First-principles data

crystal	space group	theory	result
Pr$_2$SbO$_5$F	P2$_1$/c	r2SCAN	elastic constant (C11) 241 GPa; elastic constant (C12) 110 GPa; elastic constant (C13) 89.6 GPa; elastic constant (C22) 225 GPa; elastic constant (C23) 114 GPa; elastic constant (C33) 302 GPa
GdRh$_3$C	Pm$\bar{3}$m	r2SCAN	plasma frequency 2.29 eV; rms Fermi velocity 5.13 ×10⁵ m/s; resistivity times mean free path 57.1 ×10⁻¹⁶ Ω m²